{"formula": "LaCrS3(001) slab", "sg": "Pnma", "case": "19.4 Å film", "xc": "HSE06 hybrid DFT", "surface formation energy [J/m2]": 0.77}